Calculations on BiCu2LiS4 (space group No. 121) (biaxially strained by +1.5% in the (001) plane) with DFT-r2SCAN yield a cell volume per atom of 21.1 Å³ per atom.
Calculations on SnHfSe2Te2 (space group No. 12) (biaxially strained by +1% in the (100) plane) with r2SCAN+D3(BJ) (remark: doubtful: it relaxed to a cell whose proportions differ from the given one's by over 8%) yield a lowest Γ-point phonon frequency excluding acoustic modes (imaginary reported as negative) of 31.86 cm^-1.
Calculations on Ag4NaBr5 (space group No. 139) with GFN1-xTB (tight binding) yield a lowest Γ-point phonon frequency excluding acoustic modes (imaginary reported as negative) of 16.56 cm^-1.
With DFT-HSE06, we obtain for NaLiSO4 (space group I-4) (on the lattice of NaLiSeO4) (remark: without LO-TO splitting) a highest optical phonon frequency at Γ of 1121 cm^-1.
Calculations on ThCdNAs (space group R-3m) (+1.5% uniaxial strain along [11-20], other dimensions held) with TASK yield a computed minimum direct energy gap of 1.486 eV.
With DFT-r2SCAN, we obtain for RuLaCa2O6 (space group No. 2) (remark: not the ground state) a net magnetization of 0.30 μB per atom.
With HISS, we obtain for CuNi2Nb (space group No. 123) an electronic DOS in a window of about ±0.2 eV centered on the Fermi energy of 0.574 states/eV per atom, a Fermi velocity averaged over the Fermi surface of 4.400 10⁵ m/s, a Voigt–Reuss–Hill shear modulus of 52.47 GPa, a VRH-averaged elastic modulus E of 144.3 GPa, an elastic tensor component C11 of 309.6 GPa and an elastic tensor component C12 of 89.51 GPa.
Calculations on AgLiHgSiTe4 (space group I-4) with DFT-r2SCAN (remark: doubtful) yield a reciprocal of the direction-averaged inverse hole effective mass of 0.297 m_0.
With BEEF-vdW, we obtain for AlPt2In (space group Pmm2) an electronic DOS in a window of about ±0.2 eV centered on the Fermi energy of 0.354 states/eV per atom and a Fermi velocity averaged over the Fermi surface of 7.625 10⁵ m/s.
With rev-vdW-DF2, we obtain for Al4CuAg2Ir (space group No. 156) (-0.8% uniaxial deformation along [11-20]) an electronic DOS in a window of about ±0.2 eV centered on the Fermi energy of 0.231 states/eV per atom.
Calculations on Cs3RbCu2P2 (space group Pm) (-3.6% biaxial strain in the (100) plane, other dimensions held) with DD-RSH-CAM yield a computed bandgap energy of 1.91 eV.
Calculations on Al2Cu2S3Te (space group No. 5) (biaxially strained by +2.25% in the (100) plane) with DSH yield a computed minimum direct energy gap of 2.854 eV.
With DFT-PBEsol, we obtain for InMoHf2 (space group No. 123) an electronic DOS in a window of about ±0.2 eV centered on the Fermi energy of 0.560 states/eV per atom, a Fermi velocity averaged over the Fermi surface of 4.270 10⁵ m/s, a Voigt–Reuss–Hill shear modulus of 59.26 GPa, a VRH-averaged elastic modulus E of 155.0 GPa, an elastic tensor component C11 of 223.2 GPa and an elastic tensor component C12 of 101.9 GPa.
With DFT-r2SCAN, we obtain for Sn4SrSe2S3 (space group No. 71) a formation energy from the elements of -0.78 eV atom⁻¹.
With DFT-r2SCAN, we obtain for In2PSb (space group No. 122) a cell volume per atom of 30.1 Å³ per atom.
With vdW-DF3-opt1, we obtain for Mg2CdZnTe2Se2 (space group Pmm2) a reciprocal of the direction-averaged inverse hole effective mass of 0.301 m_0 and an enthalpy of mixing ΔH_mix from the Pmm2 end members Mg2CdZnTe4 and Mg2CdZnSe4 of 18.92 meV/atom.